When Ga8ZnRu3Sc3 (Pm-3m, no. 221) (far pair) is calculated with r²SCAN+SOC (remark: doubtful: it includes the strain energy of another functional's geometry), the E(pair) − E(isolated defects) is 0.255 eV.
When PbGa5PdRu5 (C2, no. 5) (close pair) is calculated with r²SCAN+SOC (remark: doubtful: it includes the strain energy of another functional's geometry), the E(pair) − E(isolated defects) is -0.059 eV.